Computed values

Calculations on NbTi₃C₄ (space group R3̄m) with PET-MAD-S 1.6 (machine-learned potential) yield a bulk modulus B of 247 GPa. Calculations on V(C)⁰ (site 1 of 3) in Zr₃Ti₂C₅ (space group C2/m) (30-atom cell) with GGA-PBE yield an average displacement of first-nearest-neighbor atoms away from the defect site of 0.108 Å and a maximum host-atom displacement of 0.183 Å. Calculations on a neutral Ga vacancy in a sheet of GaTe (36-atom cell) with GGA-PBE (remark: doubtful) yield a total spin magnetic moment of the cell of 0.004 Bohr magnetons and a largest local spin magnetic moment μ_spin of 0.000 Bohr magnetons. With GGA-PBEsol, we obtain for a CdZn₄Se₃Te₂(112̄0) slab (space group R3m) (4.2 Å film) a VBM depth below vacuum of 5.64 eV. Calculations on Ni₂GeSi (space group P2₁/m) with PW91 yield a mean density of states in a window of roughly ±0.2 eV centred on E_F of 0.287 states/eV per atom. Calculations on Al(Zn) (site 3 of 3) in MgZnO₂ (space group Amm2) (1 in 6) with PBEsol+D3(BJ) yield a computed width of the largest electronic gap close to E_F of 1.756 eV and a computed E_LUMO − E_HOMO of 0.000 eV. In the lab, Mg0.5Zn0.5O (alloy) shows a band gap of 4.5 eV (film). Calculations on a hcp La(0001) slab (18.2 Å film) with r2SCAN+D3(BJ) (remark: doubtful: it includes the strain energy of another functional's geometry) yield a surface formation energy of 0.90 J/m2. Calculations on a rutile VO₂(001) slab (space group P4₂/mnm) (4.2 Å film) with HSE yield a magnetic moment of 0.11 Bohr magnetons per atom. With r²SCAN, we obtain for Sb substituting for Te in α-GeTe (space group R3m) (1 in 16) a unit cell dimension a of 4.149 Å, a mean dopant-site bond length (CN = 6) of 2.963 Å and a ΔV/V (per-atom volumes) of -0.737 %. With GGA-PBE, we obtain for Bi2TaSbO8 (space group Immm) (remark: doubtful: the gap is so narrow that the bands may be inverted) an orientationally averaged effective hole mass (harmonic average) of 1.518 m₀. With HSEsol, we obtain for a sheet of MgAl2H8 (space group P-3m1) (2 layers) a computed smallest valence-to-conduction band gap at the same k-point of 6.051 eV. Calculations on a RhCo(112̄0) slab (space group P6̄m2) (3.9 Å film) with GGA-PBEsol yield a magnetic moment of 1.37 Bohr magnetons per atom. With GGA-PBE, we obtain for a Si₂N₂O(110) slab (space group Cmc2₁) (9.4 Å film) a mean NN distance of 1.661 Å, a slab thickness d between the centres of the outermost atoms of 7.875 Å and a min. internuclear distance of 1.613 Å. With MACE-MPA-0 (machine-learned potential), we obtain for a PtPdSi₂(010) slab (space group Pmc2₁) (18.2 Å film) a surface formation energy of 1.75 J/m2. Calculations on a PdNi₂(101̄0) slab (space group P3̄m1) (9.1 Å film) with MACE-MPA-0 (machine-learned potential) yield a surface formation energy of 1.86 J/m2. Calculations on the (110) surface of rock-salt SnTe (space group Fm-3m) (6.8 Å film) with GGA-PBE yield a surface formation energy of 0.40 J/m2. Calculations on an Y₂ScInN₄(110) slab (space group P4mm) (7.1 Å film) with PET-OMat-S (machine-learned potential) yield a surface formation energy of 0.86 J/m2. With PET-OMat-S (machine-learned potential), we obtain for Sc(Ti) in rock-salt TiC (1 in 16) a substitution energy E_sub of 1.25 eV. With GGA-PBE, we obtain for HgCdSeTe (space group Pmm2) an atomic volume of 33.4 Å^3/atom. Calculations on a neutral Al-on-Ta antisite in HfTaAlC (space group P-3m1) (32-atom cell) with TPSS yield a mean density of states in a window of roughly ±0.4 eV centred on E_F of 0.335 states/eV per atom. Calculations on Al substituting for Zn (next to 4 S) in CdZn3S3Se (space group P3m1) (under +3% of biaxial strain in the (0001) plane (on the ordered crystal's own axes), 1 in 12) with GGA-PBEsol yield a unit cell dimension a of 4.026 Å, a unit cell dimension c of 12.72 Å, a mean dopant-site bond length (CN = 4) of 2.343 Å and a ΔV/V (per-atom volumes) of 0.528 %. Calculations on F(N) (next to 6 Mo) in VMo₃N₄ (space group P3̄m1) (under -1% of biaxial strain in the (0001) plane, 25% F) with SCAN yield a mean density of states in a window of roughly ±0.4 eV centred on E_F of 0.450 states/eV per atom. With GGA-PBEsol, we obtain for a CuInSTe(112̄0) slab (space group R3m) (6.3 Å film) (remark: doubtful: the gap is so narrow that the bands may be crossed or inverted) a computed electronic band gap of 0.03 eV. With PET-OMAD-S (machine-learned potential), we obtain for Mg₆P₂SbAs (space group C2/m) an arithmetic mean of the Voigt and Reuss shear moduli of 30.01 GPa, an aggregate Young's modulus Y (VRH) of 75.03 GPa and an ω_max(Γ) of the simulation cell of 352.9 cm⁻¹.